Calculated properties

With r2SCAN, we obtain for Al diffusion along the coincidence interface of Mo(110) with Ta-terminated WC-type TaN(0001) (matched at 15:14 surface cells, rotated by 0.4°, TaN strained by 1.4% and -0.7%) (remark: this method missed its lab check; an idealized interface) a segregation energy from the energetically most favorable site in bulk molybdenum (negative if exothermic) of -0.19 eV.
With r2SCAN, we obtain for C diffusion along the coincidence-site-lattice interface between Mo(110) and Ru(0001) (commensurate 15:16 supercell, rotated 24.7°, with Ru strained 3%/0.9%) (remark: this method missed its lab check; an idealized interface) a segregation energy from the energetically most favorable site in bulk molybdenum (negative if exothermic) of -1.24 eV.
Calculations on Ti diffusion along the Σ3 (110) twist grain boundary in bcc Mo with RPBE (remark: the same calculation in r2SCAN missed its lab check) yield a segregation energy from the energetically most favorable site in bulk molybdenum (negative if exothermic) of 0.14 eV.
With RPBE, we obtain for Si diffusion along the coincidence interface of Mo(110) with Ti-terminated TiN(111) (matched at 14:13 surface cells, rotated by 0.8°, TiN strained by 0.2% and -2.7%) (remark: the same calculation in r2SCAN missed its lab check; an idealized interface) a segregation energy from the energetically most favorable site in bulk molybdenum (negative if exothermic) of -0.42 eV.